## cubic gallium arsenide, F substitutional on As, charge +1, spin 1/2, about Cs symmetry, nucleus: Ga with 4 As at 2.45 to 2.47 Å, 4.06 Å from the atom with the most spin
PBEsol on HSE06 geometries results
remark: this charge is never the stable one
local spin population from Voronoi analysis: 0.020 electrons

## diamond cubic silicon (space group Fd-3m), interstitial H atom complexed with a substitutional Pt dopant, charge 0, spin 1/2, about Cs symmetry, nucleus: Si with 4 Si at 2.33 to 2.36 Å, 3.91 Å from the atom with the most spin, mean of 2 alike
r2SCAN on HSE06 geometries results
local spin population from Voronoi analysis: 0.035 electrons

## alpha-quartz SiO2 (space group P3221), N on O's site next to P on Si's site, charge -1, spin 1/2, about C1 symmetry, nucleus: Si with 4 O at 1.60 to 1.63 Å, 2.98 Å from the atom with the most spin
r2SCAN on HSE06 geometries results
remark: this charge is never the stable one
local spin population from Voronoi analysis: 0.002 electrons

## bixbyite In2O3 (space group Ia-3), Ge on In's site next to N on O's site, charge +3, spin 1/2, on the In site with 6 O at a mean 2.19 Å, about C1 symmetry, nucleus: N with 1 O at 1.35 Å and 1 Ge at 1.87 Å, part of the defect and with the most spin
r2SCAN on HSE06 geometries results
local spin population from Voronoi analysis: 0.693 electrons

## beta-silicon nitride (space group P63/m), N vacancy complexed with a Ti substitutional on Si, charge -2, spin 1/2, on the N site with 3 Si at a mean 1.74 Å, about Cs symmetry, nucleus: Si with 4 N at 1.67 to 1.75 Å, 2.99 Å from the atom with the most spin, mean of 2 alike
PBEsol on HSE06 geometries results
local spin population from Voronoi analysis: 0.003 electrons

## carbon (C) (space group Fd-3m), interstitial C complexed with interstitial C, charge +1, spin 1/2, about C2h symmetry, nucleus: C with 4 C at 1.48 to 1.55 Å, 2.43 Å from the atom with the most spin, mean of 4 alike
r2SCAN on HSE06 geometries results
local spin population from Voronoi analysis: 0.009 electrons

## 4H-silicon carbide, interstitial N atom, 4H polytype, charge 0, spin 1/2, about Cs symmetry, nucleus: Si with 4 C at 1.87 to 1.89 Å, 3.09 Å from the atom with the most spin
DD-PBE0 on HSE06 geometries results
local spin population from Voronoi analysis: 0.002 electrons

## monoclinic hafnium oxide, interstitial Co atom, charge +1, spin 1, about Ci symmetry, nucleus: Hf with 7 O at 2.04 to 2.24 Å, 3.79 Å from the atom with the most spin, mean of 2 alike
PBEsol on HSE06 geometries results
local spin population from Voronoi analysis: 0.003 electrons

## cubic Y2O3 (space group Ia-3), N on O's site, charge +3, spin 1, about C1 symmetry, nucleus: Y with 5 O at 2.15 to 2.30 Å and 1 N at 2.72 Å, 2.72 Å from the atom with the most spin
HSE06 results
remark: this charge is never the stable one
local spin population from Voronoi analysis: 0.010 electrons
site-projected net spin of p character (PAW sphere): 0.007 electrons
d-projected spin magnetization within the atom's PAW sphere: 0.003 electrons
f-projected spin magnetization within the atom's PAW sphere: 0.002 electrons

## sinoite (disilicon dinitride oxide), silicon–nitrogen divacancy, charge 0, spin 1/2, about C1 symmetry, nucleus: Si with 1 O at 1.63 Å and 3 N at 1.72 to 1.73 Å, 1.72 Å from the atom with the most spin, mean of 2 alike
HSE06 results
local spin population from Voronoi analysis: 0.006 electrons
site-projected net spin of s character (PAW sphere): -0.004 electrons
site-projected net spin of p character (PAW sphere): -0.007 electrons
d-projected spin magnetization within the atom's PAW sphere: 0.007 electrons

## HZO (HfZrO4) (space group Pc), F substitutional on O, polar orthorhombic phase, Hf and Zr in alternate (001) planes, charge 0, spin 1/2, on the O site with 1 Hf and 2 Zr at a mean 2.11 Å, about C1 symmetry, nucleus: Hf with 7 O at 2.05 to 2.25 Å, 3.25 Å from the atom with the most spin
r2SCAN on HSE06 geometries results
local spin population from Voronoi analysis: 0.074 electrons

## zinc-blende SiGe (space group F-43m), vacancy of Ge next to a vacancy of Si, an ordered alloy, charge -1, spin 1/2, about C1 symmetry, nucleus: Si with 4 Ge at 2.39 to 2.42 Å, 2.39 Å from the atom with the most spin
r2SCAN on HSE06 geometries results
remark: the ground state is unsure; sensitive to the k-mesh
local spin population from Voronoi analysis: 0.039 electrons